Calculated properties

With r²SCAN, we obtain for K replacing Zr in 1T-ZrTe₂ (space group P3̄m1, no. 164) (1 in 9) an average DOS within approximately ±0.4 eV of the Fermi level of 0.348 states/eV per atom.